First-principles data

## Ti2FeIr2NiAl2 in P-4m2
MACE-MPA-0 (machine-learned potential) results
remark: without LO-TO splitting
highest phonon wavenumber at q = 0 (without LO–TO splitting): 324 1/cm

## YTlSSe in P6̄m2
HSE06 results
computed direct band gap: 3.058 eV
hole effective mass (harmonic mean over directions): 0.310 m0
shear modulus (VRH average): 24.10 GPa
VRH Young's modulus: 61.17 GPa
elastic stiffness coefficient c11: 79.38 GPa
elastic stiffness coefficient c12: 27.10 GPa